- Mn2O3 [Fdd2]: r2SCAN+U computed VBM–CBM gap 0.96 eV; vs experimental value: Mn2O3 (ζ, perovskite, P-1): band gap = 0.45 eV (direct)
- ZrMgLu3N5 [Cm]: r2SCAN computed VBM–CBM gap 0.66 eV
- KLiS [P4/nmm]: HSE06 computed VBM–CBM gap 4.26 eV
- ReNaSiO6 [P312]: r2SCAN computed VBM–CBM gap 2.02 eV
- Ba3SeO6 [R-3]: HSE06 computed VBM–CBM gap 4.67 eV
- Li10MnO6 [Pc]: r2SCAN+U computed VBM–CBM gap 2.93 eV
- cesium strontium iodide [Pnma]: HSE06 computed VBM–CBM gap 4.56 eV
- Zn3GeO5 [P21]: r2SCAN computed VBM–CBM gap 2.11 eV
- ferric oxide [P-6m2]: HSE06 computed VBM–CBM gap 3.90 eV; vs experimental value: Fe2O3 (hematite, R-3c): band gap = 2.2 eV
- Zr2Fe2YLiN6 [Cm]: r2SCAN computed VBM–CBM gap 1.41 eV
- Co2Nb2BaAs4 [P-3m1]: r2SCAN computed VBM–CBM gap 0.00 eV
- InCuGe2P4 [I-4]: r2SCAN+rVV10 computed VBM–CBM gap 1.00 eV
- Cr6C [P2_1/m]: r2SCAN computed VBM–CBM gap 0.00 eV
- VSnMnO6 [P2_1/c]: r2SCAN+U+rVV10 computed VBM–CBM gap 0.65 eV
- FeYSi2 [Cmcm]: r2SCAN computed VBM–CBM gap 0.00 eV
- RhCa2O5 [Pna2_1]: HSE06 computed VBM–CBM gap 1.21 eV